Simulation summary

B3PW91 predicts that tetragonal MgCdTe2 [P-4m2] has a computed Eg of 2.59 eV.